When the reaction [C5H7O2]* + HfCpCl3 → Cl* + [C5H7O2]Hf(C5H5)Cl2 (HfCpCl3 = trichloro(cyclopentadienyl)hafnium) at a full inhibitor layer of acetylacetone (enol) (bound by Hacac + NH2* → C5H7O2* + NH3; 3.4 per nm²), less one molecule per cell, on amorphous Si3N4 with 4.3 NH2 and 4.3 NH per 100 Å² of surface (1.16 nm² cell) is calculated with r2SCAN+rVV10 (remark: one patch of a glass that a learned potential made; the slab has a lower form), the net Bader charge of the reacting Si atom at the TS is 3.20 e, the net Bader charge of the reacting O atom at the TS is -1.36 e, the net Bader charge of the reacting Hf atom at the TS is 2.41 e and the net Bader charge of the reacting Cl atom at the TS is -0.73 e.
We ran r2SCAN+rVV10 on the reaction [C5H9O2]* + MoCl5 → Cl* + [C5H9O2]MoCl4 at a full inhibitor layer of pivalic acid (bound by tBuCOOH + OH* → C5H9O2* + H2O; 2.8 per nm²) on amorphous SiO2 with 4.1 OH per nm² (1.45 nm² cell) (remark: an unconfirmed saddle; one patch of a glass that a learned potential made; the slab has a lower form) and found that its net Bader charge of the reacting Si atom at the TS is 3.26 e, its net Bader charge of the reacting O atom at the TS is -1.29 e, its net Bader charge of the reacting Mo atom at the TS is 2.20 e and its net Bader charge of the reacting Cl atom at the TS is -0.68 e.